DFT results

formula, symmetry, functional, remark, formation energy [eV per atom]
KGaBr6, No. 1, SCAN, doubtful: it includes the strain energy of another functional's geometry, -1.13